{"formula": "Co2Pd6Ni", "sg": "Fmmm", "case": "(001) surface, 11.4 Å film", "xc": "EAM (force field)", "γ_surf [J/m²]": 1.74}
{"formula": "(11-20) Hf2NZn surface", "sg": "#166", "case": "d_slab = 8.0 Å", "xc": "r²SCAN+SOC", "remark": "doubtful: it includes the strain energy of another functional's geometry", "γ_surf [J/m²]": 2.15}
{"formula": "La2LuP5Y2", "sg": "#12", "xc": "MACE-MPA-0 (machine-learned potential)", "Hill shear modulus [GPa]": 53.27, "aggregate Young's modulus Y (VRH) [GPa]": 130.7, "Γ-point frequency of the computational cell's topmost phonon branch [1/cm]": 269.4, "ν (Hill average)": 0.227, "aggregate compressional wave velocity V_P [km/s]": 5.311, "S-wave velocity of the polycrystalline material [km/s]": 3.158}
{"formula": "GePd4", "sg": "#65", "xc": "DFT (LDA)", "D(E) averaged from about 0.2 eV below to about 0.2 eV above E_F [states/eV per atom]": 0.462}
{"formula": "AgAlCaY", "sg": "#216", "case": "neutral Ag vacancy, simulation box of 32 atoms", "xc": "DFT-r2SCAN", "D(E) averaged from about 0.4 eV below to about 0.4 eV above E_F [states/eV per atom]": 0.557}
{"formula": "(10-10) AlCaGa2Pd4 surface", "sg": "#166", "case": "d_slab = 3.7 Å", "xc": "r²SCAN+D3(BJ)", "remark": "doubtful: it includes the strain energy of another functional's geometry", "γ_surf [J/m²]": 1.52}
{"formula": "Br2CaClNa", "sg": "#63", "xc": "DFT-HSE06", "calculated lowest direct bandgap [eV]": 5.431}
{"formula": "Al10Cu2Mo3W", "sg": "#65", "case": "neutral Mo antisite on the Al site (next to 6 Al, 2 Cu, 2 Mo and 2 W), relative to the pure elements, supercell of 32 atoms", "xc": "DFT-r2SCAN", "defect formation energy [eV]": 2.22}
{"formula": "PtTe4Ti", "sg": "#164", "case": "neutral Ti vacancy, relative to the pure elements, supercell of 24 atoms", "xc": "rVV10", "defect formation energy [eV]": 2.65}
{"formula": "(11-20) CdS2Sn surface", "sg": "#186", "case": "d_slab = 9.9 Å", "xc": "DFT-HSE06", "mean NN distance [angstrom]": 2.521, "film thickness measured between the outermost atomic centers [angstrom]": 8.577, "shortest interatomic distance d_min [angstrom]": 2.469}
{"formula": "Ca2Ga2O5", "sg": "#46", "case": "Ga-site Co (4-fold site), 12.5% Co substitution", "xc": "DFT-r2SCAN", "net spin magnetic moment per cell [Bohr magnetons]": 4, "maximum local spin moment [Bohr magnetons]": 2.811}
{"formula": "hexagonal perovskite Ba5O15Ta4", "case": "Ta-site Hf (3-fold site), 1/4 substitution", "xc": "DFT (LDA)", "net spin magnetic moment per cell [Bohr magnetons]": 1, "maximum local spin moment [Bohr magnetons]": 0.301}